{"compound": "B₄N₃Sb", "space_group": "Pmm2", "method": "DFT-PBE", "mean density of states in a window of roughly ±0.2 eV centred on EF [states/eV per atom]": 0.131}
{"compound": "ZrTa₂N₃", "space_group": "P6̄", "method": "MS2", "mean density of states in a window of roughly ±0.2 eV centred on EF [states/eV per atom]": 0.227}